DFT results

r2SCAN+rVV10 predicts that C4H4O2 (No. 2) has a C44 of 3.8 GPa, a C55 of 7.5 GPa, a C66 of 14.5 GPa, a C14 of 3.3 GPa, a C15 of 7.6 GPa and a C16 of 10.8 GPa.